Task: estimate the PBE+U result for Li6MnCl8 (Fm-3m).
Answer: magnetization M 0.33 Bohr magnetons per atom

Task: estimate the PBE result for HfCrC2 (R-3m).
Answer: magnetization M 0.39 Bohr magnetons per atom

Q: What does PBE+U give for LiMnRhF6 (P4_2nm)?
A: The magnetization M is 0.56 Bohr magnetons per atom.

Task: estimate the PBE result for Mn4Ir3RhSi4 (Pm) (under uniaxial strain of -2.4% in the [010] direction).
Answer: magnetization M 1.16 Bohr magnetons per atom

Q: What does LDA give for VNbSe4 (Cmmm) (-2% biaxial strain in the (001) plane)?
A: The magnetization M is 0.00 Bohr magnetons per atom.

Q: What does PBEsol give for MnFe5 (P-3m1)?
A: The magnetization M is 1.90 Bohr magnetons per atom.

Q: What does PBEsol give for CuPbF6 (P-1)?
A: The magnetization M is 0.12 Bohr magnetons per atom.

Task: estimate the PBEsol result for HfV3O8 (Pm).
Answer: magnetization M 0.25 Bohr magnetons per atom